DFT results

Crystal & Space group & Case & Method & Remark & Result \\
\hline
Na2S4O6·2H2O & C2, no. 5 & p-type transport & HSE06 + spin-orbit coupling & - & Seebeck coefficient (1e+18 cm⁻³ doping, 600 K) 742 μV K⁻¹; Seebeck coefficient (1e+19 cm⁻³ doping, 600 K) 543 μV K⁻¹; Seebeck coefficient (1e+20 cm⁻³ doping, 600 K) 344 μV K⁻¹; Seebeck coefficient (1e+21 cm⁻³ doping, 600 K) 142 μV K⁻¹ \\
UBaSi2O8 & Cmcm, no. 63 & electron carriers & HSE06 + spin-orbit coupling & The electrons are so heavy that they may hop rather than move in bands, which the calculation assumes & Seebeck coefficient (1e+18 cm⁻³ doping, 600 K) -868 μV K⁻¹; Seebeck coefficient (1e+19 cm⁻³ doping, 600 K) -670 μV K⁻¹; Seebeck coefficient (1e+20 cm⁻³ doping, 600 K) -472 μV K⁻¹; Seebeck coefficient (1e+21 cm⁻³ doping, 600 K) -276 μV K⁻¹ \\
BaGeN2 & Cmce, no. 64 & electron carriers & r2SCAN + spin-orbit coupling & - & Seebeck coefficient (1e+18 cm⁻³ doping, 600 K) -464 μV K⁻¹; Seebeck coefficient (1e+19 cm⁻³ doping, 600 K) -272 μV K⁻¹; Seebeck coefficient (1e+20 cm⁻³ doping, 600 K) -126 μV K⁻¹; Seebeck coefficient (1e+21 cm⁻³ doping, 600 K) -91 μV K⁻¹ \\
CdLiBO3 & P-1, no. 2 & electron carriers & HSE06 + spin-orbit coupling & - & Seebeck coefficient (1e+18 cm⁻³ doping, 600 K) -490 μV K⁻¹; Seebeck coefficient (1e+19 cm⁻³ doping, 600 K) -295 μV K⁻¹; Seebeck coefficient (1e+20 cm⁻³ doping, 600 K) -122 μV K⁻¹ \\
Mo2ZnO7 & P21, no. 4 & electron carriers & HSE06 + spin-orbit coupling & The electrons are so heavy that they may hop rather than move in bands, which the calculation assumes & Seebeck coefficient (1e+18 cm⁻³ doping, 600 K) -824 μV K⁻¹; Seebeck coefficient (1e+19 cm⁻³ doping, 600 K) -626 μV K⁻¹; Seebeck coefficient (1e+20 cm⁻³ doping, 600 K) -428 μV K⁻¹; Seebeck coefficient (1e+21 cm⁻³ doping, 600 K) -233 μV K⁻¹ \\
BaSb & P-62m, no. 189 & electron carriers & r2SCAN + spin-orbit coupling & The undoped crystal's own electrons and holes change the coefficient by 10 μV/K or more up to 10¹⁹ per cm³ at 600 K and up to 10¹⁹ at 900 K, and the second set's often at heavier doping and lower temperature too. Those values hang on the gap, and on giving electrons and holes the same relaxation time. r2SCAN usually makes a gap too narrow. HSE06 gives these bands a gap of 0.51 eV & Seebeck coefficient (1e+18 cm⁻³ doping, 600 K) -291 μV K⁻¹; Seebeck coefficient (1e+19 cm⁻³ doping, 600 K) -338 μV K⁻¹; Seebeck coefficient (1e+20 cm⁻³ doping, 600 K) -186 μV K⁻¹; Seebeck coefficient (1e+21 cm⁻³ doping, 600 K) -74 μV K⁻¹ \\
TcO3F & P21/c, no. 14 & electron carriers & r2SCAN + spin-orbit coupling & - & Seebeck coefficient (1e+18 cm⁻³ doping, 600 K) -785 μV K⁻¹; Seebeck coefficient (1e+19 cm⁻³ doping, 600 K) -587 μV K⁻¹; Seebeck coefficient (1e+20 cm⁻³ doping, 600 K) -389 μV K⁻¹; Seebeck coefficient (1e+21 cm⁻³ doping, 600 K) -195 μV K⁻¹ \\
Sb4O5Cl2 & P21/c, no. 14 & electron carriers & r2SCAN + spin-orbit coupling & - & Seebeck coefficient (1e+18 cm⁻³ doping, 600 K) -636 μV K⁻¹; Seebeck coefficient (1e+19 cm⁻³ doping, 600 K) -438 μV K⁻¹; Seebeck coefficient (1e+20 cm⁻³ doping, 600 K) -250 μV K⁻¹; Seebeck coefficient (1e+21 cm⁻³ doping, 600 K) -104 μV K⁻¹ \\